DFT results

the mean of r2SCAN and BEEF-vdW run on O2 on 1 ML Pd/Ru(0001) at an oxygen coverage of 1/4 ML finished: O2 dissociation activation energy Ea = 1.06 eV, dissociative adsorption energy of O2 = 0.15 eV, work function Φ before O2 reaches the surface = 6.12 eV